Computed values

Crystal; Symmetry; Case; Functional; Mean isomer shift against CaSnO3 or SnO2 [mm/s]
Ca3Zn4Sn4; Immm; Sn-119 Mossbauer data; r²SCAN; 1.85